Q: What does PBEsol give for the band of the rock of CH3 bonded to N (mixed with the antisymmetric N-C stretch of CH3 bonded to N; the 4th highest in wavenumber of 4 such; one mode per cell) at the reacting site after the step SiMe3(NMe2) → SiMe3* + NMe2* on siloxane-terminated α-quartz SiO2(0001) (1.4 nm² cell) (remark: such values missed their lab check in r2SCAN+rVV10; the product may have lower forms)?
A: The harmonic frequency is 1040 cm-1.

Q: What does ωB97X-D3(BJ) give for the gas-phase formation of Sc(C2H5)2Br and Zn(C2H5)Br from Sc(C2H5)Br2 and Zn(C2H5)2 via ligand exchange?
A: The ΔS of reaction at 1 bar and 298 K is -4.7 J/(mol K) and the change in zero-point energy on reaction is -3.6 kJ/mol.

Q: What does HISS give for oxygen vacancy near the a-HfO2/a-Al2O3 interface (5.0 Å into the amorphous Al2O3 from interface 1) (remark: one site in one model; includes a wider rearrangement of the stack; a lower state of another sort isn't counted; an unsure charge correction; a lower structure may be missing; the same calculation in HSE06 missed its lab check)?
A: The thermodynamic transition level ε(+2/0) relative to the valence band maximum of amorphous HfO2 is 4.26 eV.

Q: What does PBEsol ΔSCF on r2SCAN+rVV10 geometries give for a C atom (in a molecule with no bond to the surface; bonded to 3 H and Si; one of 3 alike) of intact adsorbed SiMe3(NMe2) on Ru(0001) slab with H adatoms in threefold fcc sites at full monolayer coverage (coverage 0.99 per nm²) (remark: not checked against measurements; the hole is probably overscreened in this small cell)?
A: The core-level C 1s binding-energy shift (relative to C bonded to 3 H and Si in gaseous SiMe3(NMe2), after adding the adsorbate-free surface's work function) is -0.91 eV.